Calculated properties

B3LYP-D4/C-PCM gives the second transition state in the aqueous cleavage of the Si-C bond of Si(CH2SiH3)(OH)2-CH2SiH3 (a cluster model of SiC or SiCO) by HF (3 further explicit waters, etchant at 1 mol/L, dissociative path; at this point: 2 H transfers) a Si-C bond distance (bond to the leaving group) of 3.892 Å and a magnitude of the imaginary wavenumber of 762 cm⁻¹.

HSE06 on r²SCAN geometries predicts that crystalline InGaZnO4 (R3m) at a substitutional Al doping level of 3.1×10²¹/cm³ (Ga-site fraction 25%) (Ga/Zn layer-ordered crystal, periodic neutral dopants, pristine r2SCAN cell, no SOC) (remark: not checked against measurements) has a number of mobile carriers per dopant in the bands of the host of 0.00, a calculated intrinsic band gap of the host material of 2.996 eV and a calculated bandgap from the top of the filled bands to the bottom of the empty bands in the doped cell, on the sampled k-mesh of 3.120 eV.

transition-state theory on rev-vdW-DF2//r²SCAN+rVV10 gives MoO2Cl2 adsorbed on a full inhibitor layer of benzaldehyde (bound by benzaldehyde → C7H5O* + ½ H2; 2.0 per nm²), less one molecule per cell, on clean (110) surface of molybdenum (cell footprint 1.54 nm², gas pressure set to 10 Pa) (remark: not checked against measurements; with estimated vibrations) a base-10 logarithm of the equilibrium fractional coverage of the intact adsorbate at 400 °C, without reactions of 0.0.

PBEsol ΔSCF on r²SCAN+rVV10 geometries gives an N atom (bonded to 3 Co of the surface) of reacted NF3 (split into N (on Co) and 3 × F (on Co)) on pristine cobalt (0001) substrate (at a coverage of 1.19/nm²) (remark: its lab check passed, but had no case like this; other products may be lower) a N 1s core-level binding energy relative to E_F (calibrated against one experimental peak) of 396.79 eV.

HISS predicts that a Rh interstitial in diamond cubic elemental silicon (spin magnetic moments of 2 and 1 μB in charge states +1 and 0, respectively) (remark: such values missed their lab check) has a full width at half maximum of the emission band at 0 K for electron capture at charge +1 of 0.03 eV and a full width at half maximum of the emission band at 0 K for hole capture at charge 0 of 0.10 eV.

ωB97M-V//ωB97X-D3(BJ) predicts that gaseous CrF3⁻ (anion of: chromium trifluoride) has a spin multiplicity of the lowest electronic state of 5.

rev-vdW-DF2//r²SCAN+rVV10 gives the reaction In* + 3 F* + 2 Zn(C2H5)2(g) → In vacancy + InF(C2H5)2(g) + 2 ZnF(C2H5)(g) at a top In atom (originally bonded to 3 O and 3 F) on fluorinated bixbyite In2O3(111) with 3.4 F/nm² (A = 1.78 nm² per surface cell) (remark: r2SCAN+rVV10 missed its lab check on which materials etch) an overall energy of reaction per atom etched of 4.29 eV.

r²SCAN gives a Zn atom (bonded to 4 O at 1.89 to 1.98 Å) in amorphous In-Ga-Zn oxide (In:Ga:Zn = 1:1:4) (defect-free, quenched sample 3) (remark: such values missed their lab check; a learned potential made the glass) a ⁶⁷Zn NMR quadrupolar coupling parameter C_Q of -13.3 MHz and an EFG asymmetry parameter η of 0.16.

r²SCAN predicts that a (110)-oriented surface of titanium mononitride (TiN) (Fm-3m) (16.5 Å slab model cleaved across an interlayer gap of 1.50 Å, relaxed with (1×1) periodicity, each face ending in Ti and N atoms) (remark: r2SCAN probably overstates the clean faces' magnetism) has a WF of 3.0 eV. When TiN (Fm-3m) is measured, the work function is 4.6 eV.

r²SCAN+rVV10 gives pyridine adsorbed on amorphous Al2O3 with 7.2 OH per nm² (coverage 0.90 per nm², intact) (remark: not checked against measurements; one small patch, and a learned potential made the glass; the surface is metastable, as it has a lower form) an E_slab+ads − E_slab − E_ads,free of -1.46 eV.

binary-encounter-Bethe (BEB) theory on Hartree-Fock orbitals with an ωB97M-V threshold gives gaseous GaMe(nPr) (name: methyl(propyl)gallium) (remark: not checked against measurements) a peak electron-impact TICS of 14.6 Å² and an electron ionization (EI) cross-section peak energy of 72 eV.

r²SCAN predicts that an O atom (bonded to 1 In and 3 Zn; 3.94 Å from the defect) at an O vacancy holding one H (charge +1; as H on metal; the missing O was bonded to 1 Ga and 2 Zn; nearest metals Zn at 2.1 Å, Ga at 2.2 Å, Zn at 2.5 Å, Zn at 3.3 Å and Ga at 3.8 Å) in low-density a-InGaZnO4 (ρ = 5.53 g/cm³) (remark: not checked against measurements; a learned potential made the glass; includes a lasting rearrangement of the glass; without the cell's charged background, about 0.2 eV higher per unit of positive charge; with the core hole its sign may differ) has an initial-state O 1s core-level shift (CLS) from the mean O binding energy in the defect-free film of -0.03 eV and an initial-state ΔBE(O 1s) vs. the same atom without the defect of -0.03 eV.

r²SCAN + harmonic transition-state theory gives a Si dangling bond (backed by three Si, a centre of the Pb family) near the interface of SiO2 on Si(001) (0.9 Å into the Si from interface 1, total charge +1, reaction: Si-H + H on an anion → bare Si + H2) (remark: one path at one site in one model; the H2 is bound to the site; may include a change elsewhere in the stack; only H's modes are counted; no tunnelling; the same calculation in HSE06 missed its lab check) a reverse-rate isotope ratio, H over D, at T = 125 °C of 2.1 and a reverse-rate isotope ratio, H over D, at T = 400 °C of 1.9.

ωB97X-D3(BJ) predicts that the protonolysis reaction MoCl5 + HN(CH3)2 → Mo(N(CH3)2)Cl4 + HCl in the gas phase has a Δ‡S at 298 K and 1 bar (doublet PES, referenced to separated reactants) of -180.7 J/(mol K) and a change in zero-point energy on going from the free reactants to the doublet transition state of -9.4 kJ mol⁻¹.

HSE06 ΔSCF on r²SCAN+rVV10 geometries predicts that a Si atom (in Cl2HSi; bonded to H and 2 Cl, and to Ge of the surface) of reacted SiHCl3 (split into Cl2HSi (on Ge) and Cl (on Ge)) on bare Ge(100), with buckled dimers (p(2×2)) (coverage 0.78 per nm²) (remark: not checked against measurements; other products may be lower) has a Si 2p3/2 core-level binding energy shift ΔE_B referenced to Si coordinated by H and 3 Cl in the free SiHCl3 molecule of -3.08 eV.

r²SCAN gives a Zn atom (bonded to 5 O; 3.63 Å from the defect) at an O vacancy (charge +2; the missing O was bonded to 1 In, 1 Ga and 2 Zn; nearest metals Zn at 2.1 Å, Zn at 2.1 Å, In at 2.4 Å, Ga at 2.6 Å and In at 3.0 Å) in amorphous indium gallium zinc oxide with an atomic ratio of In:Ga:Zn = 2:1:3 (remark: such values missed their lab check; a learned potential made the glass) a ⁶⁷Zn NMR quadrupolar coupling parameter C_Q of 14.1 MHz and an EFG asymmetry parameter η of 0.20.

DD-PBE0 on r²SCAN geometries gives Cu_i in amorphous Y2Si2O7 (charge state +1, E_F at midgap, averaged over the lowest-energy site of each cell) (remark: not checked against measurements; a learned potential made the glass; the glass settled further in some cells) an incorporation energy relative to an isolated Cu atom of -2.42 eV.

r²SCAN+rVV10 gives pseudomorphic hafnium on a single layer of MoS2 (remark: this method missed its lab check on wetting) a layer 1 addition energy per atom, relative to the equilibrium bulk metal (negative: wets) of 0.94 eV, a ΔE per atom for adding monolayer 2 from unstrained bulk metal of -0.18 eV, a ΔE per atom for adding monolayer 3 from unstrained bulk metal of 0.07 eV, a first-monolayer wetting energy per unit area relative to the bulk metal (negative = wetting) of 1.73 J/m² and a first-layer binding energy per atom with respect to isolated gas-phase atoms (positive if bound) of 5.74 eV.

ωB97M-V//ωB97X-D3(BJ) gives gaseous Ta(SiH3)F3 (name: trifluoro(silyl)tantalum) (remark: not checked against measurements) an adiabatic electron affinity (AEA) of 1.50 eV.

r²SCAN with HSE06 band edges gives a Co interstitial in zinc-blende gallium(III) arsenide (under the most favourable growth conditions for the dopant, Δμ_Co = 0 eV relative to the elemental phase) (remark: a lower state may be missing; the defect may not keep this charge in a larger cell; not checked against measurements) a formation energy at the VBM for charge state +2 of 1.76 eV.

r²SCAN-D4//PBE0-D3(BJ) gives the gas-phase reaction SiF(OMe)3 → SiF(OMe)2 + OMe (remark: not checked against measurements) a bond strength as the dissociation enthalpy at T = 298 K of 482.8 kJ mol⁻¹.

scalar-relativistic PBE0 predicts that a neutral O atom interacting with a neutral Ga atom in vacuum (lowest state found, referenced to the free atoms) (remark: not checked against measurements) has an E_int at R = 1.5 Å of -3.341 eV.

PBEsol gives Ce-alloyed polar Pca2₁ Hf0.5Zr0.5O2 with Ce on 3.12% of cation sites (stress-free, single Zr16Hf15CeO64 special quasirandom structure, collective polarization reversal through the nonpolar tetragonal intermediate) (remark: the same calculation in r2SCAN+rVV10 missed its lab check; real films switch at far lower fields) an ideal coercive field from the steepest point of the switching energy profile, forward of 12.8 MV/cm and a backward intrinsic coercive field (maximum-slope estimate from the switching path) of 12.9 MV/cm.

PBEsol (partly with r²SCAN force constants) + T-matrix and Boltzmann transport predicts that a N interstitial in 4H-carborundum (4H polytype, neutral, 1 unpaired electron, 1e20 defects/cm³, averaged over directions) (remark: the same calculation in r2SCAN missed its lab check; leaves out scattering by the defect's spin or reorientation; from a small supercell, whose images affect the defect strongly) has a suppression of the phonon thermal conductivity at 300 K of 54 % and an excess thermal resistivity at 300 K of 2.7 m K/kW.